DFT results

Task: estimate the HISS result for the (110) surface of HfTiAuCu in P4mm (6.9 Å film) (remark: doubtful: it includes the strain energy of another functional's geometry).
Answer: surface energy 1.89 J/m²

Q: What does optPBE-vdW give for the (100) surface of PuOBr in P4/nmm (8.1 Å film) (remark: doubtful: it includes the strain energy of another functional's geometry)?
A: The surface energy is 0.76 J/m².

Task: estimate the DFT (LDA) result for a (11-20)-oriented surface of InGaAl3Sb5 in R3m, rhombohedral (8.8 Å film) (remark: doubtful: it includes the strain energy of another functional's geometry).
Answer: surface energy 0.62 J/m²

Q: What does DFT (LDA) give for a (100)-oriented surface of Sr2CdAs2 in Cmc2_1, orthorhombic (6.6 Å film) (remark: doubtful: it includes the strain energy of another functional's geometry)?
A: The surface energy is 1.10 J/m².